Calculated properties

With optB86b-vdW, we obtain for an Au atom occupying a Pd lattice site (Au_Pd) (next to 4 Hf and 8 Pd) in ScHfPd₆ (No. 123) (site fraction 1/24) (remark: doubtful: the average over energy may be far from the value at the Fermi level itself, and can even change the other way) an electronic DOS in a window of about ±0.4 eV centered on the Fermi energy of 0.226 states/eV per atom.
With HSE06, we obtain for a neutral Sn vacancy (V_Sn) in PdCuSn₄ (No. 69) (simulation box of 24 atoms) an electronic DOS in a window of about ±0.4 eV centered on the Fermi energy of 0.357 states/eV per atom.
With r2SCAN+SOC, we obtain for a neutral Cu-on-Al antisite in Y2Cu7Al (P-4m2) (40-atom cell) an electronic DOS in a window of about ±0.4 eV centered on the Fermi energy of 0.486 states/eV per atom.
With r2SCAN+D3(BJ)-ATM, we obtain for La4SeS3 (Pm-3m) an electronic DOS in a window of about ±0.4 eV centered on the Fermi energy of 0.504 states/eV per atom and an alloy formation enthalpy from the Fm-3m parent compounds LaS and LaSe of 15.41 meV/atom.
Calculations on a Ti atom occupying a Hf lattice site (Ti_Hf) in HfCu₄Zn (No. 216) (site fraction 1/4) with HSE06 yield an electronic DOS in a window of about ±0.4 eV centered on the Fermi energy of 0.248 states/eV per atom.
Calculations on an Y atom occupying a Dy lattice site (Y_Dy) in DyCu₄In (No. 216) (site fraction 1/4) with PBEsol yield an electronic DOS in a window of about ±0.4 eV centered on the Fermi energy of 0.830 states/eV per atom, a spin polarization near the Fermi level of -68.72 %, a net magnetic moment of the simulation cell (spin only) of 14.66 μB and a maximum site-projected spin moment of 4.728 μB.
With PBEsol, we obtain for ZrFe₅Ga₇ (No. 5) (remark: doubtful: it relaxed to a cell whose proportions differ from the given one's by over 8%) an electronic DOS in a window of about ±0.4 eV centered on the Fermi energy of 0.638 states/eV per atom, a spin polarization near the Fermi level of -19.34 % and a maximum site-projected spin moment of 2.195 μB.
With PBEsol, we obtain for Ca3Mg3In2 (P-62m) an electronic DOS in a window of about ±0.4 eV centered on the Fermi energy of 0.644 states/eV per atom.
With PBEsol, we obtain for Ta₅GaSi₂ (No. 69) an electronic DOS in a window of about ±0.4 eV centered on the Fermi energy of 0.289 states/eV per atom.
Calculations on NdAlSi₂ (No. 164) with HSE06 yield an electronic DOS in a window of about ±0.4 eV centered on the Fermi energy of 0.274 states/eV per atom, a spin polarization near the Fermi level of 5.17 % and a maximum site-projected spin moment of 3.045 μB.
Calculations on a neutral Ca-on-Bi antisite in Ca5Bi3 (P63/mcm) (32-atom cell) with TASK yield an electronic DOS in a window of about ±0.4 eV centered on the Fermi energy of 0.262 states/eV per atom.
Calculations on Hf₅ZrC₄N₂ (No. 12) with r2SCAN yield an electronic DOS in a window of about ±0.4 eV centered on the Fermi energy of 0.154 states/eV per atom and an alloy formation enthalpy from the P-3m1 parent compounds Zr₃C₂N and Hf₃C₂N of 4.100 meV/atom.
Calculations on Zr2Ni2Au (P4/mbm) with PBEsol yield an electronic DOS in a window of about ±0.4 eV centered on the Fermi energy of 0.689 states/eV per atom.
Calculations on Fe₃Co₄ (No. 166) with HISS yield an electronic DOS in a window of about ±0.4 eV centered on the Fermi energy of 0.187 states/eV per atom, a spin polarization near the Fermi level of -5.50 % and a maximum site-projected spin moment of 3.324 μB.
With PBEsol, we obtain for Pd₆Ga₆Al₂Cd (No. 148) (remark: doubtful) an electronic DOS in a window of about ±0.4 eV centered on the Fermi energy of 0.273 states/eV per atom.
Calculations on Nb₂F₅ (No. 229) with MS-PBEl (remark: doubtful: the average over energy may be far from the value at the Fermi level itself, and can even change the other way) yield an electronic DOS in a window of about ±0.4 eV centered on the Fermi energy of 0.134 states/eV per atom.
Calculations on Sc₂FeAu (No. 123) with BEEF-vdW yield an electronic DOS in a window of about ±0.4 eV centered on the Fermi energy of 0.613 states/eV per atom.
With PBEsol, we obtain for Al substituting for Co in VCo2Ga (Fm-3m) (1 in 16) an electronic DOS in a window of about ±0.4 eV centered on the Fermi energy of 0.775 states/eV per atom, a spin polarization near the Fermi level of 28.51 %, a net magnetic moment of the simulation cell (spin only) of 15.96 μB and a maximum site-projected spin moment of 1.012 μB.
Calculations on a neutral H interstitial in Nb5B2As (Fmmm) (32-atom cell) with mTASK yield an electronic DOS in a window of about ±0.4 eV centered on the Fermi energy of 0.272 states/eV per atom.
With r2SCAN+rVV10, we obtain for Ti substituting for Zr in Zr2Al3 (Fdd2) (1 in 12) an electronic DOS in a window of about ±0.4 eV centered on the Fermi energy of 0.533 states/eV per atom.
Calculations on a neutral Rh-on-In antisite (Rh_In) in Ti₃IrRhIn₃ (No. 174) (simulation box of 24 atoms) with TM yield an electronic DOS in a window of about ±0.4 eV centered on the Fermi energy of 0.645 states/eV per atom.
With PBEsol, we obtain for a Fe atom occupying a Cu lattice site (Fe_Cu) (4-fold site) in Mn₃Cu₃Se₈ (No. 166) (site fraction 1/6) an electronic DOS in a window of about ±0.4 eV centered on the Fermi energy of 0.669 states/eV per atom, a spin polarization near the Fermi level of -20.19 %, a net magnetic moment of the simulation cell (spin only) of 17.2 μB and a maximum site-projected spin moment of 2.608 μB.
Calculations on a neutral N vacancy (V_N) in Sr₃ZnN (No. 221) (simulation box of 35 atoms) with HISS yield an electronic DOS in a window of about ±0.4 eV centered on the Fermi energy of 0.577 states/eV per atom.
With PBEsol, we obtain for a neutral Ga-on-Pd antisite (Ga_Pd) (next to 2 Ga, 2 Ge and 8 Pd) in Pd₈Ga₂Ge (No. 71) (simulation box of 33 atoms) an electronic DOS in a window of about ±0.4 eV centered on the Fermi energy of 0.360 states/eV per atom.